Pb2In2O5 [Ima2]; DFT (PBEsol); cell volume per atom: 16.1 Å3/atom
HfZr2GeO8 [Pmm2]; DFT (PBE); cell volume per atom: 11.3 Å3/atom